Computed values

DFT (r2SCAN) predicts that a sheet of vanadium disulfide has an electron affinity of 5.8 eV.
PBE0@PBE predicts that a sheet of Ge2SSe has an electron affinity of 2.8 eV.
DFT-PBEsol predicts that a sheet of BiSbTe3 (biaxial strain ε∥ = +0.75%) has an electron affinity of 4.5 eV.
hybrid DFT (HSE06) predicts that a sheet of ScTeCl (on the lattice of GaTeCl) has an electron affinity of 4.9 eV.